{"formula": "AgThNSe", "sg": "P4/nmm", "xc": "HSEsol", "formation energy [eV per atom]": -1.44}
{"formula": "Fe2CoZnC", "sg": "P4/mmm", "xc": "DFT-PBE", "volume [Å³ per atom]": 10.6}
{"formula": "ErSi", "sg": "Cmcm", "xc": "DFT-PBE", "formation energy [eV per atom]": -0.82}
{"formula": "Zn2NCl", "sg": "R-3m", "xc": "DFT (r2SCAN)", "volume [Å³ per atom]": 13.4}
{"formula": "KLuP2S6", "sg": "Fdd2", "case": "gap: HSE06", "xc": "the Bethe-Salpeter equation (on r2SCAN's bands, from HSE06's gap)", "photon energy of the first bright exciton (counted from HSE06's gap) [eV]": 3.30}
{"formula": "PaGe2Si", "sg": "P4/mmm", "xc": "DFT (r2SCAN)", "volume [Å³ per atom]": 18.6}
{"formula": "VNi4Be", "sg": "P4/nmm", "xc": "DFT (r2SCAN)", "bulk modulus [GPa]": 226}
{"formula": "Heusler ScPd2Sn", "sg": "Fm-3m", "xc": "DFT-PBE", "shear modulus [GPa]": 34, "Young's modulus [GPa]": 92}
{"formula": "V2O3(OH)", "sg": "Pmc2_1", "xc": "r2SCAN+U", "theoretical least direct gap [eV]": 0.65}
{"formula": "Ni5CuGa2Al2", "sg": "R-3m", "xc": "DFT (r2SCAN)", "bulk modulus [GPa]": 180}
{"formula": "alpha-BeCl2", "xc": "r2SCAN0", "formation energy [eV per atom]": -1.67, "experiment": "formation enthalpy = -494 kJ/mol (SiS2 type)"}
{"formula": "HfTaCo", "sg": "Fddd", "xc": "DFT-PBE", "shear modulus [GPa]": 44.4, "Young's modulus [GPa]": 123}
{"formula": "CsSnI3", "sg": "Pnma", "xc": "hybrid DFT (HSE06)", "theoretical band gap [eV]": 1.08}
{"formula": "Y3AuI3", "sg": "P21/m", "xc": "DFT-PBE", "density [g/cm³]": 5.87, "energy above competing phases [meV/atom]": 60, "cohesive energy [eV/atom]": 3.85, "states at Fermi level [per eV per atom]": 0.61}
{"formula": "Ho2CuGe4O12", "sg": "P-1", "xc": "DFT-PBE", "remark": "4f moments left out", "net magnetic moment [μB per atom]": 0.00}
{"formula": "Ba2P2TeS5", "sg": "P-1", "xc": "r2SCAN+rVV10", "volume [Å³ per atom]": 27.3}